Calculated properties

1. Ga<sub>5</sub>Hf<sub>2</sub> in P4/mbm, no. 127, (100) slab, slab thickness = 9.3 Å: DFT-LDA density of states within about 0.2 eV of the Fermi level 0.730 states/eV per atom
2. Al<sub>3</sub>Ir in P6<sub>3</sub>/mmc, no. 194, Cd substituting for Ir, 25% Cd substitution: HSE06 hybrid DFT (remark: doubtful: the cells may differ in a second way, such as a distortion that only some of them made, so their differences needn't come from the stated change) density of states within about 0.4 eV of the Fermi level 0.211 states/eV per atom
3. AlN in Fm-3m: HSE06 hybrid DFT theoretical band gap 6.07 eV [measured: AlN (P63mc): band gap = 6.1 eV]
4. chalcopyrite zinc silicon arsenide, Ni substituting for Zn, site fraction 1/8: DSH net spin moment of the cell 2 μB, largest spin moment on one atom 1.298 μB
5. Sb<sub>4</sub>Zr<sub>5</sub> in P6<sub>3</sub>/mcm, no. 193, Hf substituting for Zr (7-fold site), 10% Hf substitution: vdW-DF density of states within about 0.4 eV of the Fermi level 0.601 states/eV per atom
6. palladium sulfide in P6<sub>3</sub>/mmc, no. 194, (11-20) slab, slab thickness = 10.8 Å: DFT (PBEsol) work function 5.19 eV
7. AgCa<sub>3</sub>In<sub>2</sub> in P4/mmm, no. 123, (110) slab, slab thickness = 13.1 Å: DFT (PBEsol) theoretical band gap 0.00 eV
8. ordered Ge<sub>0.8</sub>Si<sub>0.2</sub> in I4<sub>1</sub>/amd, no. 141: HSE06 hybrid DFT lattice constant a 3.985 Å, lattice constant c 28.09 Å, density 4.744 g/cm³, mean distance to the nearest neighbour 2.430 Å, shortest distance between two atoms other than H 2.416 Å
9. NiAs-type cobalt(II) sulfide in P6<sub>3</sub>/mmc, no. 194, (10-10) slab, slab thickness = 14.3 Å: DFT (PBEsol) work function 5.24 eV [measured: CoS (P63/mmc): work function = 4.21 eV (powder, UPS)]
10. Se<sub>4</sub>Ti<sub>5</sub> in I4/m, no. 87: TM (remark: doubtful: it includes the strain energy of another functional's geometry) formation energy -1.14 eV per atom
11. MgNiSi in P4/nmm, no. 129, (100) slab, slab thickness = 9.6 Å: DFT-LDA (remark: doubtful: it includes the strain energy of another functional's geometry) surface energy 1.47 J/m²
12. AlHf<sub>2</sub>Mn<sub>8</sub>Nb in P3m1, no. 156, Zr substituting for Hf (next to 3 Al, 12 Mn and 1 Nb), site fraction 1/6: DFT (PBEsol) lattice constant a 4.760 Å, lattice constant c 7.876 Å, mean distance from the doped site to its 16 nearest neighbours 2.833 Å, change in volume per atom 0.170 %
13. AlCu in P2<sub>1</sub>/m, no. 11, (010) slab, slab thickness = 11.9 Å: r2SCAN meta-GGA theoretical band gap 0.00 eV [measured: bulk AlCu (body-centered orthorhombic): band gap = 0 eV (metallic, no gap)]
14. HfTi6SiC4 in P-6m2, neutral Ti vacancy (site 3 of 3), 48-atom cell, from the pure elements: DFT (PBEsol) formation energy 7.82 eV
15. Zr3Ti3SiAs2 in P-62m: TASK density of states within about 0.2 eV of the Fermi level 0.322 states/eV per atom
16. Hf5Fe4Zn in P4/mmm, (110) surface, 8.8 Å film: HSE06 hybrid DFT (remark: doubtful: it includes the strain energy of another functional's geometry) surface energy 2.58 J/m²
17. In<sub>2</sub>LaMgPd<sub>4</sub> in R-3m, no. 166: PET-OMAD-S (machine-learned potential) shear modulus (Hill average) 22.88 GPa, Young's modulus (Hill average) 63.40 GPa, elastic constant C11 146.2 GPa, elastic constant C12 92.90 GPa, elastic constant C13 70.67 GPa, elastic constant C33 99.94 GPa
18. Mo2Ni in I4/mcm: MACE-MPA-0 (machine-learned potential) shear modulus (Hill average) 35.43 GPa, Young's modulus (Hill average) 101.5 GPa, elastic constant C11 312.1 GPa, elastic constant C12 243.6 GPa, elastic constant C13 197.1 GPa, elastic constant C33 343.2 GPa
19. CN<sub>3</sub>S<sub>3</sub>Sc<sub>8</sub> in R-3m, no. 166, neutral vacant S site, pure-element reservoirs, 30-atom supercell: HSE06 hybrid DFT (remark: doubtful: it includes the strain energy of another functional's geometry) formation energy 4.23 eV
20. Sn2Si5 in C2/m, (100) surface, 16.4 Å film, hydrogen-capped: DFT (PBEsol) electron affinity 4.13 eV
21. Zr4WZn3 in P4/mmm, Ag substituting for Zn (next to 1 W, 5 Zn and 8 Zr), 1 in 12: r2SCAN meta-GGA substitution energy 0.72 eV
22. Ga6Sn in P4/nbm: r2SCAN meta-GGA formation energy 0.12 eV per atom
23. BiF<sub>2</sub>Sr<sub>2</sub>, slab model of the (101) surface, thickness ≈ 8 Å, indices referred to the ordered cell, H substituted for the outermost F: MS1 (remark: doubtful) work function 2.11 eV
24. HfTiAl4 in F-43m, neutral Ti-on-Hf antisite, 48-atom cell: OFR2 density of states within about 0.4 eV of the Fermi level 0.420 states/eV per atom